{"compound": "tetragonal CuAlSe2", "space_group": "P4_2/m, No. 84", "expt.": "CuAlSe2 (I-42d): band gap 2.7 eV", "method": "TASK", "theoretical smallest direct gap [eV]": 3.719}